Simulation summary

When Cl_O in MgO3Sn2 (Pnma, no. 62) (4c site (0.04, 0.25, 0.27), most favorable growth conditions for this defect) is calculated with r2SCAN with HSE06 band edges (remark: further charges may be stable), the formation energy with Fermi level in mid gap is 1.28 eV. We ran r2SCAN with HSE06 band edges on Si_Al in Al2O5Sr2 (Ima2, no. 46) (4b site (0.25, 0.57, 0.02), under growth conditions most favorable to the defect) and found that its formation energy with Fermi level in mid gap is -0.41 eV.